G0W0 from r2SCAN + r2SCAN relaxation energies gives Pd_i in ceria (CeO2) (remark: a lower state may be missing; less sure for a partly filled d or f shell; r2SCAN misplaces the host's 4f levels; a charge may not be stable; the host's gap may be too narrow; not converged with the cell's size; not checked against measurements) an E(+3/+2) - E_VBM of 1.04 eV.
r²SCAN predicts that O_C-Ge_Si in 4H-SiC (most stable configuration of each charge state) (remark: its two charges lie on unlike sites or axes; not checked against measurements) has an E(+2/+1) - E_VBM of 1.36 eV, a pressure dependence of the (+2/+1) level above E_V, d(E_T − E_V)/dP of 12 meV/GPa and a pressure coefficient of the depth of the (+2/+1) charge transition level below the conduction band edge of -10 meV/GPa.
DD-RSH-CAM predicts that Fe on Al's site in Al7BN8 (Cm) (an ordered alloy, on the 4b site with 4 N neighbours at a mean 1.90 Å) (remark: less sure for a partly filled d or f shell; a charge may not be stable; the carriers may be the host's own; this method missed its lab check) has an E(-1/-2) - E_VBM of 5.63 eV and an E_CBM - E(-1/-2) of 0.27 eV.
r2SCAN+rVV10 gives F on S's site in free-standing monolayer MoS2 (2H) under 4% biaxial tension (remark: such values missed their lab check) an E(+1/0) - E_VBM of 0.29 eV, an E_CBM - E(+1/0) of 0.59 eV and an ε(+1/0) vs. vacuum of -5.61 eV.